BiZr$_2$O$_2$ (I4/mmm); r2SCAN+rVV10; bulk modulus 147 GPa
ZnSiAsP (I2$_1$2$_1$2$_1$); r2SCAN+rVV10; bulk modulus 87 GPa